DFT results

At the PBE level, IrGe (No. 62) shows a compression modulus of 168 GPa.
At the r²SCAN level, VCrGaC (P63mc) shows a compression modulus of 157 GPa.
According to r²SCAN+rVV10, CdP4 (No. 14) has a compression modulus of 68 GPa.
According to r²SCAN, LiAu2Sn (No. 194) has a compression modulus of 79 GPa.
According to PBE, half-Heusler TiCoSb has a compression modulus of 142 GPa.
According to r²SCAN, Li7PbBi (No. 156) (no spin) has a compression modulus of 26 GPa.
At the r²SCAN+rVV10 level, HgAuI3 (No. 9) (no spin) shows a compression modulus of 12 GPa.
At the r²SCAN level, BaCeO3 (No. 62) (no spin) shows a compression modulus of 120 GPa.
At the r²SCAN level, SrYbAg2Sb2 (No. 156) (no spin) shows a compression modulus of 49 GPa.
According to r²SCAN, HfVCN (No. 129) has a compression modulus of 266 GPa.
At the r²SCAN level, Mg2V2O7 (No. 12) shows a compression modulus of 114 GPa.
At the PBE level, TiNbCSe (No. 62) shows a compression modulus of 171 GPa.
According to r²SCAN, Ca2Y2SiS3 (No. 59) has a compression modulus of 66 GPa.
According to r²SCAN, α-CaAlF5 (No. 15) has a compression modulus of 85 GPa.
According to r²SCAN, PdBi (No. 63) has a compression modulus of 101 GPa.
At the r²SCAN level, V2WRe2 (No. 107) (no spin) shows a compression modulus of 305 GPa.
According to PBE, V5N2H4 (No. 139) has a compression modulus of 168 GPa.
At the PBE level, CaNiN (No. 131) shows a compression modulus of 107 GPa.
According to r²SCAN, NiPd2Te2 (No. 72) has a compression modulus of 96 GPa.
At the r²SCAN level, Ti2VMoC4 (No. 139) shows a compression modulus of 302 GPa.
According to r²SCAN+rVV10, Cs2Nb3Tc3S6 (No. 6) has a compression modulus of 38 GPa.
According to r²SCAN+U, double perovskite Sr2CoNbO6 (No. 225) has a compression modulus of 188 GPa.
At the PBE level, SrRu6BAs3 (P-6m2) shows a compression modulus of 187 GPa.
According to r²SCAN, La3PtAu2As3 (P-6m2) has a compression modulus of 92 GPa.